When an isolated slab with 6 metal-atom layers built from bulk P42/nmc Hf0.5Zr0.5O2 in the (101) orientation (indexed on a 3.6 × 3.6 × 5.2 Å cell, Hf and Zr in alternate planes, bare, doped with 2 Dy for Hf and 1 O vacancy per 45 Å² cell, dopants in the second cation layer) is calculated with one-shot HSE06 on r²SCAN+rVV10 orbitals and geometries (remark: not checked against measurements), the solution energy (taking up bixbyite Dy2O3 and giving off monoclinic HfO2) is -0.765 eV per Dy. We ran LDA on r²SCAN+rVV10 geometries on a free-standing (001) film of 6 cation layers cut from monoclinic (P21/c) ZrO2 (2×1 cell, bare, doped with 2 Dy for Zr and 1 O vacancy per 54 Å² cell, dopants in the middle layers) (remark: not checked against measurements; includes the doped film's leaving its phase) and found that its solution energy (taking up bixbyite Dy2O3 and giving off monoclinic ZrO2) is 0.016 eV per Dy and its magnitude of the change on doping in the vacuum-level step is 0.04 eV.